DFT results

model structure 2 for the SiO2-on-Si(001) system, Si atom (bonded to 1 H at 1.49 Å, 1 O at 1.63 Å and 2 Si at 2.29 to 2.32 Å; bonded to the added H; 2.3 Å into the Si from the interface) at an O vacancy with added H (charge 0; spin moment 1 μB; 1.1 Å into the Si from the interface) in a stack by PBEsol ΔSCF on HSE06 geometries (remark: atoms' shifts narrowly missed their lab check; one small model of the interface; the mean of any spin-split line; the passivant doesn't stay bonded at the defect; the frozen core made Si's shifts 12% too large in test molecules) => core-level Si 2p binding-energy shift (relative to the same atom without the defect) -0.31 eV